{"formula": "Na2LaNdO4", "sg": "I-4m2", "case": "+1% uniaxial strain along [110]", "xc": "DFT (PBEsol)", "volume [Å³/atom]": 15.5}